{"formula": "V-Mo-Fe compound V₅MoFe₂", "sg": "I4/mmm", "case": "Co atom occupying a Fe lattice site, doped with 12.5% cobalt", "xc": "DFT-r2SCAN", "remark": "doubtful", "electronic density of states near the Fermi level (within about 0.4 eV) [states/eV per atom]": 0.743, "spin polarization near the Fermi level [%]": 12.09, "M_tot per cell [Bohr magnetons]": 4.4, "max. atomic spin moment ms [Bohr magnetons]": 2.167}
{"formula": "Ni7GaP2", "sg": "I4/mmm", "case": "neutral P vacancy, 50-atom cell", "xc": "DFT-HSE06", "electronic density of states near the Fermi level (within about 0.4 eV) [states/eV per atom]": 0.315}